Calculated properties

- amorphous InGaZnO4, O atom (bonded to 2 Ga and 1 Zn; 3.53 Å from the defect) at an O vacancy holding two H (charge +2; as one H on metal and a hydroxyl; the missing O was bonded to 1 In and 2 Ga; nearest metals Ga at 1.9 Å, Ga at 2.1 Å, In at 2.3 Å, Zn at 2.9 Å and Zn at 3.1 Å): DFT (r2SCAN) (remark: such values missed their lab check; a learned potential made the glass; includes a lasting rearrangement of the glass) oxygen-17 quadrupolar coupling C_Q 4.40 MHz, electric field gradient asymmetry parameter 0.37